Calculated properties

- Ag4AlIn3Sc4 in Imm2, orthorhombic: DFT (PBEsol) (remark: doubtful: it relaxed to a cell whose proportions differ from the given one's by over 8%) longitudinal speed of sound in a polycrystal 4.578 km/s, transverse speed of sound in a polycrystal 2.514 km/s, elastic Debye temperature 308.8 K